Simulation summary

We ran r2SCAN + spin-orbit coupling on K2ZrP2O8 (space group P-3) and found that its valence spin splitting is 0.00 meV, its valence spin splitting coefficient α is 0.00 eV Å, its conduction spin splitting is 0.00 meV and its conduction spin splitting coefficient α is 0.00 eV Å.

We ran r2SCAN+rVV10 on CaUI6 (calcium uranium iodide) (space group C2/c) and found that its magnetic moment is 0.25 μB per atom.

When intermetallic Zr5Ga6 (space group Cmmm) is calculated with DFT-r2SCAN, the plasma frequency is 3.35 eV, the rms Fermi velocity is 3.94 ×10⁵ m/s, the resistivity times mean free path is 18.6 ×10⁻¹⁶ Ω m², the lowest plasma frequency is 2.56 eV, the highest plasma frequency is 4.36 eV and the resistivity times mean free path along best axis is 10.9 ×10⁻¹⁶ Ω m².

We ran DFT-r2SCAN on Ba2AgIn3Al4 (space group P-4m2) and found that its states at the Fermi level per eV per atom of its element (Ba 5d) is 0.37, its states at the Fermi level per eV per atom of its element (Ag 4d) is 0.067, its states at the Fermi level per eV per atom of its element (In 5s) is 0.015, its states at the Fermi level per eV per atom of its element (In 5p) is 0.24 and its states at the Fermi level per eV per atom of its element (Al 3p) is 0.34.